Computed values

At the PBEsol level, In2PSb [No. 156] (at 3 GPa) shows a calculated bandgap energy of 0.0 eV. According to HSE03, TiGe2O6 [No. 5] (+3% uniaxial strain along [001]) has a calculated bandgap energy of 5.7 eV. According to r2SCAN, ZrTi3Si8 [No. 38] (-0.8% uniaxial strain along [010]) has a calculated bandgap energy of 0.0 eV. According to HSE06@PBE, SnGe5N8 [No. 216] (+1.6% uniaxial strain along [001]) has a calculated bandgap energy of 2.4 eV. According to PBE, In3PAsN [No. 6] has a calculated bandgap energy of 0.0 eV. At the r2SCAN level, AlInGa2O6 [R3] shows a calculated bandgap energy of 3.1 eV. According to HSE06, a sheet of HfZrS4 (+3% biaxial strain in its plane) has a calculated bandgap energy of 2.3 eV. According to PBE, B3As2Sb [No. 156] (-0.8% uniaxial strain along [0001]) has a calculated bandgap energy of 0.8 eV. At the LAK level, Al3Hf2C2N3 [No. 44] shows a calculated bandgap energy of 0.7 eV. At the PBEsol level, CrMnSi2 [No. 31] (on the lattice of TiMnSi2) shows a calculated bandgap energy of 0.0 eV. At the HSE06 level, a sheet of GeSnSe4 (on the lattice of ZrSnSe4) shows a calculated bandgap energy of 0.8 eV. At the PBE level, Hf3ZrO8 [No. 38] (-0.5% uniaxial strain along [001]) shows a calculated bandgap energy of 4.4 eV.